First-principles data

When Mg2NF (space group I41/amd, No. 141) (+1% (110) biaxial strain) is calculated with PBEsol, the energy relative to the unstrained structure is 1.439 meV atom⁻¹ and the mean in-plane stress (negative in compression) is 2.416 GPa.

We ran PET-MAD-S 1.6 (machine-learned potential) on In2AlN3 (space group P-3m1, No. 164) (+0.8% (0001) biaxial strain) and found that its energy relative to the unstrained structure is 2.149 meV atom⁻¹ and its mean in-plane stress (negative in compression) is 3.810 GPa.